DFT results

## KFe2(PO4)2 (R-3)
DFT (r2SCAN) results
largest atomic magnetic moment: 3.69 Bohr magnetons
μ0M: 0.00 T
ferromagnetic stabilization energy relative to the lowest competing magnetic order: -6 meV per magnetic atom

## alpha-LiMgP
hybrid DFT (HSE06) results
average volume per atom: 17.8 Å^3/atom

## ordered CuGa₀.₅Al₀.₅Se₂ (No. 17)
hybrid DFT (HSE06) results
calculated bandgap energy: 1.80 eV
observed: CuGa0.5Al0.5Se2 (alloy): band gap = 2.21 eV (single crystal, 10 K, from A exciton series, wavelength-modulated reflectivity)

## CrGeO₄ (No. 109)
r2SCAN+U results
ferromagnetic stabilization energy relative to the lowest competing magnetic order: 29.6 meV per magnetic atom

## Ca₂Be₂TiN₄ (No. 11)
DFT-PBE results
formation energy per atom: -1.14 eV per atom

## Fe₂B₃O₇(OH) (No. 42)
r2SCAN+U results
ρ_calc: 4.17 g/cc

## WMo₄N₃ (No. 187)
DFT (r2SCAN) results
magnetic moment: 0.00 μB/atom

## MnTaF7 (Imma)
r2SCAN+U results
average volume per atom: 17.3 Å^3/atom

## MnO (No. 136)
DFT (r2SCAN) results
formation energy per atom: -1.87 eV per atom
observed: MnO (Fm-3m): formation enthalpy = -384.9 kJ/mol, or -1.995 eV/atom (298 K)

## TlPaS₃ (No. 62)
r2SCAN+rVV10 results
bulk modulus B0: 52 GPa

## Cs₂WBr₆ (No. 123)
r2SCAN+rVV10 results
largest atomic magnetic moment: 1.24 Bohr magnetons
μ0M: 0.00 T
unsigned degree of spin polarisation at EF: 0.0 %
ferromagnetic stabilization energy relative to the lowest competing magnetic order: -14 meV per magnetic atom

## Li2AgF4 (P21/c)
DFT (r2SCAN) results
magnetic moment: 0.00 μB/atom

## Cu2MgBr4 (P-42m)
r2SCAN+rVV10 results
magnetic moment: 0.00 μB/atom

## K₂PtS₂ (No. 71)
r2SCAN+rVV10 results
formation energy per atom: -1.12 eV per atom

## Zr₂CoRu₅B₂ (No. 127)
DFT (r2SCAN) results
magnetic moment: 0.31 μB/atom

## HgCdBeP3N7 (R3m)
DFT (r2SCAN) results
magnetic moment: 0.00 μB/atom